- Be2BO3H in R-3c, +1.5% biaxial strain in the (0001) plane: HSE06 strain perpendicular to the (0001) plane -1.172 %
- ordered ZnS0.5Te0.5 in I-42d: evGW0@r2SCAN computed Eg^dir 2.885 eV
- BaNa2GeSSe3 in P1: HSE06 computed Eg^dir 2.803 eV, hole effective mass (harmonic mean over directions) 0.986 mₑ
- BaNi2Ge in P6_3/mmc: r2SCAN density of electronic states g(E) within roughly 0.2 eV on either side of the Fermi level 0.730 states/eV per atom